formula & symmetry & case & method & remark & result & measured \\
\hline
V2AlC MAX phase & P63/mmc & Br substituting for C, 1 in 8 & HSE06 & - & density of states N(E) averaged over approximately EF ± 0.4 eV 0.441 states/eV per atom & - \\
AlHf3P & #63 & - & r2SCAN & - & formation energy -0.71 eV per atom & - \\
Ga2AgPt2 & #127 & neutral Pt vacancy defect (Vac_Pt), 30-atom cell & HSE06 & - & density of states N(E) averaged over approximately EF ± 0.4 eV 0.198 states/eV per atom & - \\
Cu2RhMg3(110) surface & #123 & 6.6 Å film & r2SCAN & - & work function Φ 4.09 eV & - \\
Ni2Co2Fe & #107 & - & r2SCAN & - & bulk modulus B 208 GPa & - \\
gallium(III) selenide (Ga2Se3) & #12 & Pb replacing Ga (Pb_Ga) (4-fold site), 1 in 12 & LDA & - & theoretical max. energy gap near EF 1.153 eV; theoretical gap between the highest occupied and lowest unoccupied levels 0.000 eV & undoped Ga2Se3 (β, Cc): band gap 1.96 eV (300 K, indirect, electroabsorption) \\
CuO & P42/mmc & Ge substituting for O, 12.5% Ge & r2SCAN & - & a 3.008 Å; c-axis lattice parameter 5.249 Å; avg. dopant–NN distance (4 neighbors) 2.157 Å; volume change per atom 10.62 % & - \\
delta-platinum dibismuthide(110) surface & - & 8.6 Å film & r2SCAN+SOC & - & work function Φ 4.18 eV & - \\
AlIrTa & #189 & - & PET-MAD-S 1.6 (machine-learned potential) & - & bulk modulus B 196 GPa & - \\
Al8Co4RhIr3 & #123 & - & r2SCAN & doubtful & volume 12.5 Å^3/atom & - \\
ordered BaS0.25Se0.75(11-20) surface & #166 & 11.5 Å film & r2SCAN+D4 & - & E_vac − E_VBM 3.90 eV & - \\
In3Se(10-10) surface & #166 & 4.5 Å film & LDA & - & density of states N(E) averaged over approximately EF ± 0.2 eV 0.285 states/eV per atom & - \\
BiSr4Br5(100) surface & #12 & 9.2 Å film & r2SCAN+D4 & - & E_vac − E_VBM 3.51 eV & - \\
Pt4SnSe10 & #164 & Bi replacing Sn (Bi_Sn), 1 in 4 & GFN1-xTB (tight binding) & - & density of states N(E) averaged over approximately EF ± 0.4 eV 0.286 states/eV per atom & - \\
Al2GeTe(110) surface & #122 & 19.0 Å film & SCAN & - & electron affinity 4.25 eV & - \\
MoW5 & #123 & - & HISS & - & density of states N(E) averaged over approximately EF ± 0.4 eV 0.295 states/eV per atom & - \\
V3CoGaSe8 & R3m & P substituting for Se (next to 1 Ga and 3 V), 1 in 16 & r2SCAN & - & total spin moment per cell 9 μB; largest on-site spin moment 1.350 μB & - \\
Cu6CaO8 & #225 & neutral Cu vacancy defect (Vac_Cu), 30-atom cell & r2SCAN & - & density of states N(E) averaged over approximately EF ± 0.4 eV 0.409 states/eV per atom & - \\
CdFrP(100) surface & #129 & 9.0 Å film & N12-SX & - & theoretical direct band gap 0.868 eV & - \\
RuB & Immm & Fe substituting for Ru, 6.25% Fe & PBEsol & - & density of states N(E) averaged over approximately EF ± 0.4 eV 0.340 states/eV per atom & - \\
SnK2RbSb3(010) surface & #8 & 8.6 Å film & TASK & - & theoretical band gap 0.29 eV & - \\
SnPbS2(010) surface & #12 & 4.1 Å film & HSE06+BSE & - & Eb (lowest direct exciton) 0.875 eV; first bright exciton energy EX 1.571 eV & - \\
Au3Sb2(11-20) surface & #164 & 9.9 Å film & r2SCAN & doubtful: it includes the strain energy of another functional's geometry & surface energy per unit area 0.54 J/m2 & - \\
In2Rb2As2O(010) surface & #12 & 4.3 Å film & MACE-MPA-0 (machine-learned potential) & - & surface energy per unit area 0.38 J/m2 & - \\
CuPt4Nb5(110) surface & #123 & 5.9 Å film & SG4 & doubtful: it includes the strain energy of another functional's geometry & surface energy per unit area 2.61 J/m2 & - \\
YTiPt6 & P4/mmm & neutral Pt vacancy (next to 8 Pt and 4 Ti), 32-atom cell, from the pure elements & MS-B86bl & doubtful: it includes the strain energy of another functional's geometry & E_f 2.53 eV & - \\
IrMnCaGe2(100) surface & #119 & 4.0 Å film & r2SCAN+rVV10 & - & net magnetization 0.85 μB per atom & - \\
TaCs2SBr5 & #107 & Cl replacing Br (Cl_Br) (site 2 of 2), 1 in 20 & PBEsol & - & substitutional energy -0.36 eV & - \\
GaCd2AgS4 & #31 & Bi replacing S (Bi_S) (site 3 of 3), 1 in 16 & PBEsol & - & total spin moment per cell 1 μB & - \\
Al2Zn3Mg2(110) surface & #12 & 11.1 Å film & SevenNet-l3i5 (machine-learned potential) & - & surface energy per unit area 0.67 J/m2 & - \\
Zn2SiO4 & I-42d & Cr substituting for Si, 1 in 4 & r2SCAN+rVV10 & - & substitutional energy 3.43 eV & - \\
Al2V5(100) surface & #12 & 13.7 Å film & OFR2 & - & theoretical band gap 0.00 eV & - \\